Simulation summary

| Formula | Space group | Case | Functional | Remark | Result |
|---|---|---|---|---|---|
| ZrCuGa | P63/mmc | r2SCAN structure | r2SCAN + Boltzmann transport with a constant relaxation time | this method missed its lab check on Hall coefficients for a constant mean free path; the lattice has imaginary phonons at 295 K in one or more functionals | ordinary R_H at 295 K (H ∥ a, low-field limit, negative if electron-like) 0.342 ×10⁻¹⁰ m³/C; low-field ordinary R_H (295 K, H ∥ c) 5.80 ×10⁻¹⁰ m³/C; ordinary Hall coefficient R_0 in the weak-field limit at 295 K, averaged over directions (negative for electron-like carriers) 2.16 ×10⁻¹⁰ m³/C |
| Ge1 Li2 Zn1 | P63/mmc | r²SCAN geometry | PBEsol + Boltzmann transport with a constant mean free path | the same calculation in r2SCAN missed its lab check; so anisotropic that a polycrystal's value can lie far from the mean | ordinary R_H at 295 K (H ∥ a, low-field limit, negative if electron-like) -19.9 ×10⁻¹⁰ m³/C; low-field ordinary R_H (295 K, H ∥ c) 21.0 ×10⁻¹⁰ m³/C; ordinary Hall coefficient R_0 in the weak-field limit at 295 K, averaged over directions (negative for electron-like carriers) -6.30 ×10⁻¹⁰ m³/C |
| Cu2 Ga1 Sr1 | R-3m | - | r2SCAN + Boltzmann transport with electron-phonon scattering | this method missed its lab check on Hall coefficients for a constant mean free path; so anisotropic that a polycrystal's value can lie far from the mean; may not be converged; the functionals disagree on the Hall coefficient's sign | ordinary R_H at 295 K (H ∥ a, low-field limit, negative if electron-like) 0.201 ×10⁻¹⁰ m³/C; low-field ordinary R_H (295 K, H ∥ c) 0.204 ×10⁻¹⁰ m³/C; ordinary Hall coefficient R_0 in the weak-field limit at 295 K, averaged over directions (negative for electron-like carriers) 0.202 ×10⁻¹⁰ m³/C; lattice-scattering-limited Hall mobility at 295 K based on averages over directions 1.4 cm²/Vs |
| Ca2 Cu6 P5 | I4/mmm | r²SCAN geometry | HSE06 + Boltzmann transport with a constant relaxation time | the same calculation in r2SCAN missed its lab check on Hall coefficients for a constant mean free path | ordinary R_H at 295 K (H ∥ a, low-field limit, negative if electron-like) 7.01 ×10⁻¹⁰ m³/C; low-field ordinary R_H (295 K, H ∥ c) 4.29 ×10⁻¹⁰ m³/C; ordinary Hall coefficient R_0 in the weak-field limit at 295 K, averaged over directions (negative for electron-like carriers) 6.10 ×10⁻¹⁰ m³/C |
| Al1 Pt2 | Pnma | geometry optimized at the r²SCAN level, axis convention b < a < c | LAK + Boltzmann transport with a constant mean free path | the same calculation in r2SCAN missed its lab check; a component's sign depends on the scattering that is assumed | ordinary R_H at 295 K (H ∥ a, low-field limit, negative if electron-like) 1.38 ×10⁻¹⁰ m³/C; low-field Hall coefficient R_0 for H ∥ b at T = 295 K 2.70 ×10⁻¹⁰ m³/C; low-field ordinary R_H (295 K, H ∥ c) -0.460 ×10⁻¹⁰ m³/C; ordinary Hall coefficient R_0 in the weak-field limit at 295 K, averaged over directions (negative for electron-like carriers) 1.21 ×10⁻¹⁰ m³/C |
| Heusler Cu2TiIn | - | r²SCAN geometry | r2SCAN+SOC + Boltzmann transport with a constant mean free path | the same calculation in r2SCAN missed its lab check | weak-field ordinary Hall coefficient at 295 K -2.25 ×10⁻¹⁰ m³/C |
| Ge3 Pd1 Sr1 | I4mm | r²SCAN geometry | r2SCAN + Boltzmann transport with a constant relaxation time | this method missed its lab check on Hall coefficients for a constant mean free path; a component's sign depends on the scattering that is assumed | ordinary R_H at 295 K (H ∥ a, low-field limit, negative if electron-like) 2.00 ×10⁻¹⁰ m³/C; low-field ordinary R_H (295 K, H ∥ c) 3.55 ×10⁻¹⁰ m³/C; ordinary Hall coefficient R_0 in the weak-field limit at 295 K, averaged over directions (negative for electron-like carriers) 2.52 ×10⁻¹⁰ m³/C |
| YTe3 | Cmcm | r2SCAN structure, axes a < c < b | LAK + Boltzmann transport with a constant mean free path | the same calculation in r2SCAN missed its lab check; without dispersion, so weakly bound layers or chains may lie too far apart; so anisotropic that a polycrystal's value can lie far from the mean; numerically unsure, as it hardly conducts in one direction | ordinary R_H at 295 K (H ∥ a, low-field limit, negative if electron-like) -2.85 ×10⁻¹⁰ m³/C; low-field Hall coefficient R_0 for H ∥ b at T = 295 K 0.021 ×10⁻¹⁰ m³/C; low-field ordinary R_H (295 K, H ∥ c) -7.73 ×10⁻¹⁰ m³/C; ordinary Hall coefficient R_0 in the weak-field limit at 295 K, averaged over directions (negative for electron-like carriers) -3.52 ×10⁻¹⁰ m³/C |
| Sn2 Zr1 | Fddd | r2SCAN-relaxed structure, a < b < c | HSE06 + Boltzmann transport with a constant mean free path | the same calculation in r2SCAN missed its lab check; the mean Hall coefficient's sign depends on the scattering that is assumed | ordinary R_H at 295 K (H ∥ a, low-field limit, negative if electron-like) 3.00 ×10⁻¹⁰ m³/C; low-field Hall coefficient R_0 for H ∥ b at T = 295 K 2.03 ×10⁻¹⁰ m³/C; low-field ordinary R_H (295 K, H ∥ c) 0.537 ×10⁻¹⁰ m³/C; ordinary Hall coefficient R_0 in the weak-field limit at 295 K, averaged over directions (negative for electron-like carriers) 1.85 ×10⁻¹⁰ m³/C |
| Cu3Au-type Mg3In | - | r²SCAN geometry | LAK + Boltzmann transport with a constant mean free path | the same calculation in r2SCAN missed its lab check; the mean Hall coefficient's sign depends on the scattering that is assumed | weak-field ordinary Hall coefficient at 295 K 0.156 ×10⁻¹⁰ m³/C |
| Cu1 Hf1 Si1 | Pnma | geometry optimized at the r²SCAN level, axis convention b < a < c | r2SCAN+SOC + Boltzmann transport with a constant mean free path | the same calculation in r2SCAN missed its lab check | ordinary R_H at 295 K (H ∥ a, low-field limit, negative if electron-like) 3.16 ×10⁻¹⁰ m³/C; low-field Hall coefficient R_0 for H ∥ b at T = 295 K 3.82 ×10⁻¹⁰ m³/C; low-field ordinary R_H (295 K, H ∥ c) 1.44 ×10⁻¹⁰ m³/C; ordinary Hall coefficient R_0 in the weak-field limit at 295 K, averaged over directions (negative for electron-like carriers) 2.80 ×10⁻¹⁰ m³/C |
| Ge5 Ir3 Y2 | Ibam | r2SCAN-optimized geometry with lattice parameters c < a < b | LAK + Boltzmann transport with a constant relaxation time | the same calculation in r2SCAN missed its lab check on Hall coefficients for a constant mean free path | ordinary R_H at 295 K (H ∥ a, low-field limit, negative if electron-like) 4.93 ×10⁻¹⁰ m³/C; low-field Hall coefficient R_0 for H ∥ b at T = 295 K -0.575 ×10⁻¹⁰ m³/C; low-field ordinary R_H (295 K, H ∥ c) 14.7 ×10⁻¹⁰ m³/C; ordinary Hall coefficient R_0 in the weak-field limit at 295 K, averaged over directions (negative for electron-like carriers) 6.36 ×10⁻¹⁰ m³/C |
| C15 ScIr2 | Fd-3m | r²SCAN geometry | HSE06 + Boltzmann transport with a constant mean free path | the same calculation in r2SCAN missed its lab check; the lattice has imaginary phonons at 295 K in one or more functionals; the mean Hall coefficient's sign depends on the scattering that is assumed | weak-field ordinary Hall coefficient at 295 K 4.69 ×10⁻¹⁰ m³/C |
| Au1 Li2 Sn1 | F-43m | r²SCAN geometry | r2SCAN+SOC + Boltzmann transport with a constant relaxation time | the same calculation in r2SCAN missed its lab check on Hall coefficients for a constant mean free path | weak-field ordinary Hall coefficient at 295 K 2.28 ×10⁻¹⁰ m³/C |
| Cu1 Ni1 Sb2 | P-3m1 | - | RPBE + Boltzmann transport with electron-phonon scattering | the same calculation in r2SCAN missed its lab check on Hall coefficients for a constant mean free path | ordinary R_H at 295 K (H ∥ a, low-field limit, negative if electron-like) -0.300 ×10⁻¹⁰ m³/C; low-field ordinary R_H (295 K, H ∥ c) -0.282 ×10⁻¹⁰ m³/C; ordinary Hall coefficient R_0 in the weak-field limit at 295 K, averaged over directions (negative for electron-like carriers) -0.294 ×10⁻¹⁰ m³/C; lattice-scattering-limited Hall mobility at 295 K based on averages over directions 2.7 cm²/Vs |
| B2 Ni1 Ta1 | Pnma | geometry optimized at the r²SCAN level, axis convention b < a < c | r2SCAN + Boltzmann transport with a constant mean free path | this method missed its lab check; a component's sign depends on the scattering that is assumed; the bands' parts of the mean Hall coefficient nearly cancel, so unequal scattering could change even its sign; so anisotropic that a polycrystal's value can lie far from the mean | ordinary R_H at 295 K (H ∥ a, low-field limit, negative if electron-like) 1.36 ×10⁻¹⁰ m³/C; low-field Hall coefficient R_0 for H ∥ b at T = 295 K 9.75 ×10⁻¹⁰ m³/C; low-field ordinary R_H (295 K, H ∥ c) 0.839 ×10⁻¹⁰ m³/C; ordinary Hall coefficient R_0 in the weak-field limit at 295 K, averaged over directions (negative for electron-like carriers) 3.98 ×10⁻¹⁰ m³/C |